| compound | space group | system | theory | remark | result |
|---|---|---|---|---|---|
| SnAg₂Te₂Se | Cmc2₁, #36 | conduction electrons | r2SCAN + SOC | The undoped crystal's own electrons and holes change the coefficient by 10 μV/K or more up to 10¹⁸ per cm³ at 300 K, up to 10¹⁹ at 600 K and up to 10¹⁹ at 900 K, and the second set's often at heavier doping and lower temperature too. Those values hang on the gap, and on giving electrons and holes the same relaxation time. r2SCAN usually makes a gap too narrow. HSE06 gives these bands a gap of 0.37 eV | maximum PF/τ at 300 K 6.1 ×10¹⁰ W/(m K² s); maximum PF/τ at 600 K 12 ×10¹⁰ W/(m K² s); maximum PF/τ at 900 K 15 ×10¹⁰ W/(m K² s) |
| Cu2ZnSiSe4 | Pmn21 | electrons | HSE06 + SOC | - | (PF/τ)_max (300 K, abs(S) ≥ 100 μV/K) 1.6 ×10¹⁰ W/(m K² s); (PF/τ)_max (600 K, abs(S) ≥ 100 μV/K) 4.5 ×10¹⁰ W/(m K² s) |
| TeSe₂ | C2, #5 | conduction electrons | r2SCAN + SOC | The undoped crystal's own electrons and holes change the coefficient by 10 μV/K or more up to 10¹⁹ per cm³ at 900 K, and the second set's often at heavier doping and lower temperature too. Those values hang on the gap, and on giving electrons and holes the same relaxation time. r2SCAN usually makes a gap too narrow. HSE06 gives these bands a gap of 1.05 eV | (PF/τ)_max (300 K, abs(S) ≥ 100 μV/K) 3.5 ×10¹⁰ W/(m K² s) |
| CuYOSe | P4/nmm, #129 | conduction electrons | r2SCAN + SOC | - | (PF/τ)_max (300 K, abs(S) ≥ 100 μV/K) 2.2 ×10¹⁰ W/(m K² s); (PF/τ)_max (600 K, abs(S) ≥ 100 μV/K) 6.0 ×10¹⁰ W/(m K² s) |
| InAl3Sb4 | P-43m | holes | HSE06 + SOC | - | (PF/τ)_max (900 K, abs(S) ≥ 100 μV/K) 33 ×10¹⁰ W/(m K² s) |
| Cr₂MgSrO₈ | P3̄m1, #164 | conduction electrons | r2SCAN + SOC | The electrons are so heavy that they may hop rather than move in bands, which the calculation assumes | maximum PF/τ at 300 K 17 ×10¹⁰ W/(m K² s); maximum PF/τ at 600 K 16 ×10¹⁰ W/(m K² s); maximum PF/τ at 900 K 15 ×10¹⁰ W/(m K² s) |
| LaMg2NbN4 | Pmn21 | holes | HSE06 + SOC | - | maximum PF/τ at 300 K 12 ×10¹⁰ W/(m K² s); maximum PF/τ at 600 K 29 ×10¹⁰ W/(m K² s); maximum PF/τ at 900 K 38 ×10¹⁰ W/(m K² s) |
| pyrochlore Sn₂Bi₂O₇ | Fd3̄m, #227 | conduction electrons | HSE06 + SOC | - | maximum PF/τ at 300 K 5.8 ×10¹⁰ W/(m K² s); maximum PF/τ at 600 K 13 ×10¹⁰ W/(m K² s); maximum PF/τ at 900 K 21 ×10¹⁰ W/(m K² s) |
| α-WO₃ | P4/ncc, #130 | conduction electrons | HSE06 + SOC | - | maximum PF/τ at 300 K 15 ×10¹⁰ W/(m K² s); maximum PF/τ at 600 K 28 ×10¹⁰ W/(m K² s); maximum PF/τ at 900 K 41 ×10¹⁰ W/(m K² s) |
| Cd₄SiS₆ | Cc, #9 | conduction electrons | HSE06 + SOC | - | maximum PF/τ at 300 K 1.9 ×10¹⁰ W/(m K² s); maximum PF/τ at 600 K 5.2 ×10¹⁰ W/(m K² s); maximum PF/τ at 900 K 9.6 ×10¹⁰ W/(m K² s) |
| WErC₂ | Pnma, #62 | conduction electrons | r2SCAN + SOC | The undoped crystal's own electrons and holes change the coefficient by 10 μV/K or more up to 10²¹ per cm³ at 300 K, up to 10²¹ at 600 K and up to 10²¹ at 900 K, and the second set's often at heavier doping and lower temperature too. Those values hang on the overlap, and on giving electrons and holes the same relaxation time. r2SCAN can close a real gap | maximum PF/τ at 300 K 0.094 ×10¹⁰ W/(m K² s); maximum PF/τ at 600 K 0.17 ×10¹⁰ W/(m K² s); maximum PF/τ at 900 K 0.54 ×10¹⁰ W/(m K² s) |
| BiZnF5 | C2/c | holes | r2SCAN + SOC | - | maximum PF/τ at 300 K 26 ×10¹⁰ W/(m K² s); maximum PF/τ at 600 K 50 ×10¹⁰ W/(m K² s); maximum PF/τ at 900 K 62 ×10¹⁰ W/(m K² s) |